First-principles data

Na2CdTe2 (space group Ibam)
functional: hybrid DFT (HSE06)
calculated band gap Eg: 2.23 eV

Au1 O2 Sc1 (space group R3̄m, #166)
functional: hybrid DFT (HSE06)
calculated Eg^dir: 2.95 eV
calculated SOC-corrected band gap: 2.70 eV

ordered In₀.₅Ga₀.₅N (space group Pmc2₁, #26), nitrogen interstitial
functional: DFT (r2SCAN)
remark: may include the filling of a band
Eb of one added N atom: -3.25 eV

C3 Hf1 Ti2(103) surface (space group Immm, #71)
functional: DFT (r2SCAN)
vacuum work function: 4.39 eV

Co1 Pu3 (space group Cmcm, #63)
functional: DFT (r2SCAN)
site magnetic moment (max.): 4.96 μ_B
saturation magnetisation μ_0M_s: 0.00 T
Fermi-level spin polarization magnitude: 0.00 %
energy by which FM order is favored over the best competing order: -18 meV per magnetic atom

Hf4PdAu (space group P4/mmm)
functional: DFT (r2SCAN)
incompressibility: 144 GPa

Ca1 Pb7 (space group P4/mmm, #123)
functional: DFT (r2SCAN)
ρ: 10.11 g/cc
ΔE vs. competing phases: 30 meV atom⁻¹
cohesive energy: 2.89 eV atom⁻¹
electronic density of states at the Fermi level N(EF): 0.40 per eV per atom

Y3AgN (space group Pm-3m)
functional: DFT (r2SCAN)
volume: 22.0 Å3/atom

Hf1 La2 Se5 (space group Pnma, #62), neutral vacancy on the lanthanum sublattice, La-rich
functional: DFT (r2SCAN)
energy of formation: 7.12 eV

Ru2 Sc7 Te2 (space group Imm2, #44)
functional: hybrid DFT (HSE06)
calculated band gap Eg: 0.00 eV

chalcopyrite ZnGeP₂ (space group I4̄2d, #122)
functional: r2SCAN+rVV10
magnetic moment per atom: 0.00 μB per atom

In1 Pd2 Sr1 (space group Pna2₁, #33)
functional: r2SCAN+rVV10
calculated band gap Eg: 0.00 eV